crystal & system & theory & remark & result \\
\hline
an O vacancy near the interface of SiO2 on Si(001) (model 3) & 0.9 Å into the Si from interface 1, total charge 0, reaction: Si-Si + H2O → Si-OH + H-Si & HSE06 + transition-state theory with a kT/h prefactor & one path at one site in one model; the bonds that change differ from those named; the reactants have a lower arrangement; not checked against measurements & order of magnitude, log10(k/s⁻¹), of the forward rate with zero-point vibrational energy correction at 125 °C 9.6; order of magnitude, log10(k/s⁻¹), of the forward rate with zero-point vibrational energy correction at 400 °C 11.2 \\
bare wurtzite ZnO(10-10) & reaction H2 → H* + H* (dissociative adsorption), 1.34 nm² cell & HSE06-D3(BJ)//r2SCAN+rVV10 & r2SCAN+rVV10 missed its lab check on barriers & energy barrier relative to the adsorbed reactants 0.18 eV; ΔE$_{TS}$ (vs. separated reactants) -0.03 eV; overall E$_{a}$ (max. rise from any state to a later state) 0.18 eV \\
Si at the Σ9 (221)[1-10] symmetric tilt grain boundary in bcc W & one solute atom per 0.90 nm² & PBEsol & only its sign in r2SCAN was checked against measurements & ΔW$_{sep}$ per solute atom (Rice-Wang), as-cleaved solute site, negative for embrittlement 0.40 eV \\
polar o-ZrO$_{2}$ co-doped on the cation sublattice with Y (6.25%) and Mo (3.12%) & stress-free, one quasi-random Zr29Y2MoO64 cell, uniform polarization reversal with oxygen crossing the cation planes, through Pbcm & r2SCAN+rVV10 & - & volume per cation site at the transition state 33.28 Å3; calculated bandgap energy (at the transition state) 2.26 eV \\
Cd–Se bond cleavage in Cd(OH)(H$_{2}$O)$_{2}$-SeH (a cluster model of CdSe) by HF in aqueous solution & 3 further explicit waters, etchant at 1 mol/L, a path on which the metal first binds the new group & ωB97M-V/SMD//B3LYP-D4 & this method missed its lab check; the metal has fewer neighbors than in many solids, so may react far more easily than its film; the metal may hold too few waters; ωB97M-V's barriers on metals are below measured ones & ΔG‡ component at 25 °C from the electronic energy in vacuum 81.0 kJ/mol; implicit solvation contribution to the free energy barrier at 25 °C -22.4 kJ/mol; ZPE correction to the activation free energy at 25 °C -1.1 kJ/mol; thermal correction to ΔH‡ at 25 °C (ZPE not included) -2.0 kJ/mol; ΔG‡ − ΔH‡ at 25 °C (entropic term, −TΔS‡) 4.9 kJ/mol \\
reactant complex of the gas-phase abstraction Ru(CH2CHCHCH2)(PhEt) + NH2 → Ru(cyclo[C(CHCH3)CHCHCHCHCH])(CH2CHCHCH2) + NH3 & doublet; PhEt: ethylbenzene & ωB97M-V//ωB97X-D3(BJ) & not checked against measurements & relative enthalpy ΔH at 298 K (isolated reactants taken as zero) -19.6 kJ/mol \\
heavily C-doped GaAlAs$_{2}$ (P-4m2) with 3.12% substitution on the As sublattice (6.8×10²⁰ cm⁻³) & ordered alloy, periodic array of neutral dopants, at the undoped r2SCAN lattice, no spin-orbit coupling & LAK on r2SCAN geometries & the same calculation in HSE06 missed its lab check & rigid-band c-axis hole optical mass of the dopant-free host at the same carrier concentration 0.498 m0; optical mass m*$_{opt}$ normal to c (undoped host, rigid bands, same hole concentration) 0.499 m0 \\
SrTiO$_{3}$ (amorphous) & reaction Sr-O + H2 → Sr-H + H-O of one molecule with one Sr-O bond, at one 2.47 Å bond picked for a low product, with the attacked Sr bonded to 8 O, and the leaving O to 1 Ti and 2 Sr at angles of 102° and 117° to the bond & r2SCAN+rVV10 & not checked against measurements; a learned potential made the glass; other bonds change too; the search is unsure in glasses with a metal & insertion energy of the intact molecule from the gas phase to a site beside the bond in the empty glass 0.30 eV \\
H$_{2}$ on the (111) surface of iridium precovered with 5.8 nitrogen atoms per nm² & 1.03 nm² cell & r2SCAN+rVV10//rev-vdW-DF2 & the same calculation in rev-vdW-DF2 missed its lab check on clean surfaces; a stray imaginary mode, so a lower structure may lie near & E$_{ads}$ (negative if bound) -0.09 eV; change in adsorption energy relative to the clean surface (positive = weaker binding) -0.04 eV \\
reaction Cu(hfac)* → Cu* + hfac* on Al/Cu-terminated η2-CuAl(001) (axes b < c < a) & hfac: hexafluoroacetylacetonate & harmonic transition-state theory on optB88-vdW//rev-vdW-DF2 & the same calculation in rev-vdW-DF2 missed its lab check on barriers & log10 k$_{fwd}$ (s⁻¹) at 200 °C 4.7; log10 k$_{fwd}$ (s⁻¹) at 300 °C 6.1; log10 k$_{fwd}$ (s⁻¹) at 400 °C 7.1; log10 of the backward rate constant in site⁻¹ s⁻¹ at 300 °C and unit coverages 6.3 \\
amorphous Ga-Zn-O with Ga:Zn = 1:2 & Zn atom (bonded to 4 O; 3.65 Å from the defect) at interstitial H (charge -1; as a hydroxyl; nearest metals Zn at 2.4 Å, Zn at 2.4 Å, Zn at 2.4 Å, Zn at 2.7 Å and Ga at 2.9 Å) & r²SCAN & not checked against measurements; a learned potential made the glass; it may ionize in a larger cell; metals trap two of the electrons, and in HSE06 such forms are almost never as stable as charge +1; includes a lasting rearrangement of the glass; without the cell's charged background, about 0.2 eV higher per unit of positive charge; with the core hole its sign may differ & initial-state contribution to the Zn 1s binding energy shift from the average over Zn atoms in the defect-free film -0.24 eV; initial-state Zn 1s core-level shift (CLS) from the same atom's binding energy in the pristine structure 0.02 eV \\
elementary step Pt(CH$_{3}$)$_{2}$(CO)$_{2}$* + O* → Pt(CH$_{3}$)$_{2}$(CO)* + CO$_{2}$* on Pt(111) & - & RPBE//rev-vdW-DF2 & - & E$_{a}$ relative to separately adsorbed reactants 1.13 eV \\
reorganized amorphous Si$_{3}$N$_{4}$ surface with NH$_{2}$ and NH terminations after HF adsorption to a coverage of 1.7 nm⁻² & 1.16 nm² cell & r2SCAN+rVV10 & a rebuilt layer, which a real surface needn't reach; one patch of a glass that a learned potential made; the starting surface has a lower form & number of back bonds broken in the simulation cell 7 \\
amorphous 3:2:1 indium-gallium-zinc oxide & O atom (bonded to 4 In; 3.91 Å from the defect) at interstitial H (charge -1; as a hydroxyl; nearest metals Ga at 2.4 Å, In at 2.5 Å, In at 2.8 Å, In at 3.0 Å and In at 3.6 Å) & r²SCAN & such values missed their lab check; a learned potential made the glass; it may ionize in a larger cell; metals trap two of the electrons, and in HSE06 such forms are almost never as stable as charge +1 & NQCC C_Q for ¹⁷O -1.48 MHz; quadrupolar asymmetry 0.76 \\
Zr(NMe2)4 adsorbed on GaN(0001), with NH2 on three in four of the top Ga atoms and NH3 on the rest & coverage 0.95 per nm², intact & RPBE-D3//r2SCAN+rVV10 & not checked against measurements; the slab has an unscreened polarization field & adsorption energy E$_{ads}$ (negative = exothermic) -0.75 eV \\
gallium interstitial close to the amorphous Al$_{2}$O$_{3}$/amorphous InGa$_{3}$Zn$_{2}$O$_{8}$ interface & 6.8 Å into the amorphous InGa3Zn2O8 from interface 1, bonded to 4 O at charge +3, bonded to 1 In + 3 O at charge +1 & HSE06 & one site in one model; this method missed its lab check & isotropic Ga-69 hyperfine coupling constant of the atom with the largest spin density, charge state +2 1176.0 MHz \\